Simulation summary

orthorhombic ZrBaTe$_3$ (Pnma, no. 62) by HSE06 → calculated smallest direct gap 0.34 eV
trigonal Ba$_2$K$_3$N (P$\bar{3}$m1, no. 164) by r2SCAN, for the best-conducting or the mean polarisation → first plasmon energy E$_p$ (best-conducting or mean polarisation) 2.01 eV
karrooite (MgTi2O5) (Cmcm) by r2SCAN+rVV10 → net spin moment 0.0 Bohr magnetons per atom
monoclinic Mg$_2$Si$_3$O$_8$ (C2/m, no. 12) by r²SCAN → rigidity modulus 86.4 GPa, E 226 GPa